DFT results

bare platinum(111), reaction BuPO3H2 → O2P(OH)Bu* + H* (by O-H scission; BuPO3H2 = butylphosphonic acid), 1.07 nm² cell
functional: r2SCAN+rVV10
remark: its electronic state is in doubt
dTS(O–H) of the bond cleaved in the reaction: 1.47 Å
lower bound on the magnitude of the imaginary vibrational frequency at the transition state: 499 cm⁻¹
zero-point correction to the activation energy measured from the separated reactants: -0.17 eV

clean (111) surface of Rh, reaction OH* → O* + H* (ligand's decomposition on a metal; following H2O → OH* + H), 0.99 nm² cell
functional: r2SCAN+rVV10
remark: r2SCAN+rVV10's magnetism here may be an artefact
d(O–H) at the TS (bond cleaved): 1.34 Å
lower bound on the imaginary vibrational wavenumber of the transition state: 1442 cm⁻¹

hydroxylated α-cristobalite SiO₂(101) with 4.9 single silanols per nm², etch step H(g) → H (on its neighbour O), with none of the surface's bonds parted (the first reaction of H• near the Si-O back bond of (*O)2(*S)SiF; S in place of one of the site's O neighbours), 1.63 nm² cell
functional: r2SCAN+rVV10
interatomic O-H distance in the activated complex (bond made by the reaction): 1.20 Å
lower bound on ν‡, the imaginary frequency at the saddle point: 1251 cm⁻¹